Formula	Case	Functional	Remark	Final-state energy relative to the isolated neutral passivated site and gas-phase H2O [eV]
Ge dangling bond back-bonded to three Ge atoms near the Al2O3/Ge(001) interface	0.7 Å into the Ge from interface 1, the upper (001) face of Ge against Al2O3, total charge 0, reaction: Ge-H + H2O → Ge-OH + H2	r2SCAN	one path at one site in one model; an end point may not be fully relaxed; not checked against measurements	0.41
N3≡Ga• dangling bond near the Al2O3/Al0.25Ga0.75N(0001) interface	0.9 Å into the Al0.25Ga0.75N from interface 1, the Ga face, (0001), of Al0.25Ga0.75N against Al2O3, total charge 0, reaction: among the atoms of Ga-F + H2O, a step that breaks Ga-F, O-Al, Al-F and O-H and forms O-H, Al-O and Al-F	r2SCAN	one path at one site in one model; not checked against measurements	0.23